First-principles data

Task: estimate the r²SCAN+rVV10 result for Y-substituted polar orthorhombic HfO2 with Y on 6.25% of cation sites and 1.56% of the O sites vacant to compensate it ((111) film, -1% biaxial strain, Hf30Y2O63 SQS cell, homogeneous polarization switching with polar and spacer layers interchanged) (remark: this method missed its lab check; real films switch at far lower fields).
Answer: forward intrinsic coercive field (maximum-slope estimate from the switching path) 14.6 MV/cm and intrinsic coercive field from max. dE/dP along the path, backward switching 11.7 MV/cm

Task: estimate the PBEsol result for S-for-anion substituted Pca21 ZrO2, 6.25% of the anion sites (stress-free conditions, Zr32O60S4 computational cell, concerted polarization reversal of the whole cell via the tetragonal state) (remark: the same calculation in r2SCAN+rVV10 missed its lab check; the tetragonal structure is distorted; real films switch at far lower fields).
Answer: forward intrinsic coercive field (maximum-slope estimate from the switching path) 13.3 MV/cm and intrinsic coercive field from max. dE/dP along the path, backward switching 13.6 MV/cm